{"compound": "GaMg14W", "space_group": "No. 38", "method": "PET-OMat-S (machine-learned potential)", "volume per atom [Å³/atom]": 20.9}
{"compound": "BaO4RhSr", "space_group": "No. 107", "system": "(001) plane strained biaxially by -2.4%", "method": "PET-OMat-S (machine-learned potential)", "volume per atom [Å³/atom]": 14.5}